Calculations on the (110) surface of Hf3RuPd2 (space group P4/mmm) (6.8 Å film) with DFT (LDA) (remark: doubtful: it includes the strain energy of another functional's geometry) yield a surface energy of 2.11 J/m2.
Calculations on the (110) surface of orthorhombic BaScAgS2Se (space group Cmcm) (7.7 Å slab) with vdW-DF-C09 (remark: doubtful: it includes the strain energy of another functional's geometry) yield a surface energy of 0.73 J/m2.